First-principles data

formula; case; method; remark; result
Si4O5N2 layer on the (001) surface of silicon; "Si atom (bonded to 2 O at 1.63 to 1.64 Å, 1 N at 1.72 Å and 1 Si at 2.34 Å; 4.4 Å from the defect's centre; 0.9 Å into the amorphous Si4O5N2 from the interface) at interstitial H (charge -1; 1.4 Å into the Si from the interface) in a stack"; r²SCAN ΔSCF on HSE06 geometries; "atoms' shifts narrowly missed their lab check; one small model of the interface; the frozen core made Si's shifts 12% too large in test molecules; includes this model's interface dipole"; ΔE_B(Si 2p) referenced to the mean E_B inside the Si without the defect 1.68 eV
Si3N4 on the polar faces of GaN; "Si atom (bonded to 5 N at 1.81 to 1.92 Å; 3.1 Å into the amorphous Si3N4 from the interface at the N face (000-1) of GaN) in a stack"; HSE06 ΔSCF; "atoms' shifts narrowly missed their lab check; one small model of the interface; the frozen core made Si's shifts 12% too large in test molecules"; core-level shift (CLS) of Si 2p from its mean binding energy at interior sites of the amorphous Si3N4 0.25 eV